When a Zn atom (bonded to 5 O; 3.28 Å from the defect) at an O vacancy holding two H (charge 0; as two H on metals; the missing O was bonded to 1 Ga and 3 Zn; nearest metals Ga at 1.6 Å, Zn at 2.1 Å, Zn at 2.2 Å, Zn at 2.7 Å and Zn at 3.4 Å) in amorphous oxide with a metal composition of In:Ga:Zn = 1:3:6 is calculated with r2SCAN (remark: such values missed their lab check; a learned potential made the glass), the quadrupole coupling C_Q of ⁶⁷Zn is 33.7 MHz and the field-gradient asymmetry η is 0.14.